Simulation summary

formula  symmetry  system  method  result
Cd3Zn4O7  Cm  -  HSE  theoretical largest energy gap near the Fermi level 1.603 eV; theoretical energy separation between the highest filled and lowest empty states 1.603 eV
TiNiSi2  P4/nmm  -  GGA-PBEsol  min. optical phonon freq. at Γ (imag. as negative) 155.3 cm-1
Li2BaSiTe4 (100) surface  I-42m  slab thickness = 3.7 Å  SOGGA  ionization potential 5.21 eV
In3Al2Sb5 (100) surface  Imm2  slab thickness = 9.0 Å  HSE  theoretical bandgap 1.31 eV
ε-TaN  P-62m  point defect Li_Ta (6-fold site), 1 out of 18  r²SCAN+SOC  electronic DOS in a window of about ±0.4 eV centered on the Fermi energy 0.164 states/eV per atom
Ta2Ru3IrAl2 (110) surface  P4mm  slab thickness = 6.5 Å  PET-OMAD-S (machine-learned potential)  surface energy σ 2.34 J/m2
Mg2Hf2Pt3  Cm  -  r²SCAN+SOC  electronic DOS in a window of about ±0.4 eV centered on the Fermi energy 0.298 states/eV per atom
Ni3Sn2In  Cmcm  -  r²SCAN  lattice parameter a 11.89 angstrom; b lattice parameter 6.843 angstrom; length of lattice vector c 5.049 angstrom; theoretical density 8.541 g/cm3; nearest-neighbor distance averaged over all atoms 2.566 angstrom; avg. distance from In to its 6 NNs 2.646 angstrom